Simulation summary

With HSE06 on r2SCAN geometries, we obtain for an In atom (bonded to 5 O at 2.02 to 2.52 Å) in a-InGaZnO (In:Ga:Zn = 2:1:1) (defect-free, quenched sample 2) (remark: such values missed their lab check, which had only other elements; a learned potential made the glass) a ¹¹⁵In NQCC (C_Q) of -242 MHz.
Calculations on an In atom (bonded to 4 O at 2.03 to 2.09 Å) in amorphous In-Ga-Zn oxide (In:Ga:Zn = 1:1:2) (defect-free, quenched sample 4) with LAK on r2SCAN geometries (remark: such values missed their lab check, which had only other elements; a learned potential made the glass) yield a ¹¹⁵In NQCC (C_Q) of 122 MHz.
With HSE06 on r2SCAN geometries, we obtain for an In atom (bonded to 5 O at 2.07 to 2.24 Å) in amorphous InGaZnO4 quenched at 3 K/ps (defect-free, quenched sample 1) (remark: such values missed their lab check, which had only other elements; a learned potential made the glass) a ¹¹⁵In NQCC (C_Q) of -153 MHz.
With r²SCAN, we obtain for an In atom (bonded to 5 O and 1 H; to 5 O without the defect; 1.91 Å from the defect) at interstitial H (charge -1; as H on metal; nearest metals Zn at 1.7 Å, In at 1.9 Å, Zn at 2.8 Å, Zn at 2.9 Å and Zn at 3.2 Å) in a-InGaZnO (In:Ga:Zn = 1:3:6) (remark: such values missed their lab check, which had only other elements; a learned potential made the glass; usually not the lowest form at this charge) a ¹¹⁵In NQCC (C_Q) of 182 MHz and a quadrupolar asymmetry of 0.29.
Calculations on an In atom (bonded to 5 O; 3.87 Å from the defect) at an O vacancy (charge 0; the missing O was bonded to 2 In, 1 Ga and 1 Zn; nearest metals In at 1.7 Å, Zn at 1.9 Å, In at 2.5 Å, Ga at 2.6 Å and Zn at 3.5 Å) in amorphous In-Ga-Zn oxide (In:Ga:Zn = 4:2:3) with HSE06 on r2SCAN geometries (remark: such values missed their lab check, which had only other elements; a learned potential made the glass; it may ionize in a larger cell) yield a ¹¹⁵In NQCC (C_Q) of -281 MHz.
Calculations on an In atom (bonded to 6 O; 3.27 Å from the defect) at interstitial H (charge -1; as H on metal; nearest metals In at 1.8 Å, In at 2.0 Å, In at 3.0 Å, Ga at 3.0 Å and Zn at 3.2 Å) in a-InGaZnO (In:Ga:Zn = 2:1:2) with LAK on r2SCAN geometries (remark: such values missed their lab check, which had only other elements; a learned potential made the glass; usually not the lowest form at this charge) yield a ¹¹⁵In NQCC (C_Q) of -154 MHz.
Calculations on an In atom (bonded to 6 O at 2.09 to 2.35 Å) (the lower in coupling of 2 such) in amorphous form of In2O3 (defect-free, quenched sample 1) with r2SCAN with semicore states (remark: such values missed their lab check, which had only other elements; a learned potential made the glass) yield a ¹¹⁵In NQCC (C_Q) of -170 MHz.
Calculations on an In atom (bonded to 6 O; 3.77 Å from the defect) at interstitial H (charge -1; as H on metal; nearest metals Zn at 1.6 Å, Ga at 1.8 Å, In at 3.1 Å, Ga at 3.2 Å and Ga at 3.2 Å) in a-InGaZnO (In:Ga:Zn = 1:2:1) with HSE06 on r2SCAN geometries (remark: such values missed their lab check, which had only other elements; a learned potential made the glass; usually not the lowest form at this charge) yield a ¹¹⁵In NQCC (C_Q) of 102 MHz.